{"compound": "PdAuZn6", "space_group": "C2/m", "method": "DFT (r2SCAN)", "number of 4d electrons per palladium atom in filled states": 9.6, "centroid of the occupied Pd 4d PDOS (E_F = 0) [eV]": -3.22, "number of 5d electrons per gold atom in filled states": 9.8, "centroid of the occupied Au 5d PDOS (E_F = 0) [eV]": -5.29, "number of 3d electrons per zinc atom in filled states": 10, "centroid of the occupied Zn 3d PDOS (E_F = 0) [eV]": -7.76}
{"compound": "PdIn5", "space_group": "Pmma, #51", "method": "DFT (r2SCAN)", "average atomic basin volume of palladium from Bader analysis [Å³]": 21.0, "average atomic basin volume of indium from Bader analysis [Å³]": 24.0}
{"compound": "CuAg2Au6", "space_group": "C2/m", "method": "DFT (r2SCAN)", "number of 3d electrons per copper atom in filled states": 9.8, "centroid of the occupied Cu 3d PDOS (E_F = 0) [eV]": -2.30, "number of 4d electrons per silver atom in filled states": 9.9, "centroid of the occupied Ag 4d PDOS (E_F = 0) [eV]": -4.64, "number of 5d electrons per gold atom in filled states": 9.8, "centroid of the occupied Au 5d PDOS (E_F = 0) [eV]": -4.40}
{"compound": "La2RuRh3Ge4", "space_group": "P-4m2, #115", "method": "DFT (r2SCAN)", "bulk modulus K [GPa]": 127}
{"compound": "InGeTe3", "space_group": "R-3, #148", "method": "r2SCAN+rVV10", "CBM effective mass [m_0]": 0.21}
{"compound": "VMoCr2", "space_group": "F-43m, #216", "method": "DFT (r2SCAN)", "DOS at the Fermi level [per eV per atom]": 0.91}
{"compound": "Ca2Rh5Ga2Sb", "space_group": "P4/mbm, #127", "method": "DFT (r2SCAN)", "density of states at the Fermi energy including spin-orbit interaction [per eV per atom]": 0.38}
{"compound": "Fe2NiIr", "space_group": "I4/mmm, #139", "method": "DFT (r2SCAN)", "average Bader charge of Fe [e]": 0.60, "average Bader charge of Ni [e]": -0.13, "average Bader charge of Ir [e]": -1.07}